First-principles data

## NaTaSiO5 in C2/c
DFT (r2SCAN) results
mean Bader charge (Na): 0.90 e
mean Bader charge (Ta): 3.12 e
mean Bader charge (Si): 3.32 e
mean Bader charge (O): -1.47 e

## CsCdAuSe2 in Cmme, #67
r²SCAN+rVV10 shifted to the HSE06 gap results
onset of direct absorption at 1 per μm: 3.19 eV
computed onset above band gap: 0.46 eV
onset of direct absorption at 10 per μm: 3.59 eV
direct absorption at 589 nm: 0.00 per μm
efficiency of an ideal solar cell 0.5 μm thick by direct absorption: 2.4 %